Computed values

Compound, Symmetry, System, Method, Result
Bi2YS4Cl, C2/m, -, r2SCAN meta-GGA, formation energy -1.17 eV per atom
IrCo₅Ti₆, No. 71, "uniaxially strained by +2% along [010], zero transverse strain", HSE06 hybrid DFT, "density of states within about 0.4 eV of the Fermi level 0.387 states/eV per atom; spin polarisation near the Fermi level 57.60 %; largest spin moment on one atom 1.835 μB; energy relative to the unstrained cell 4.842 meV/atom; uniaxial stress, positive in tension 5.429 GPa"
CuSrSBr, No. 129, -, HSE06 hybrid DFT, formation energy -1.33 eV per atom
BeSnPbSe₃, No. 107, -, HSE06 hybrid DFT, volume 25.7 Å³ per atom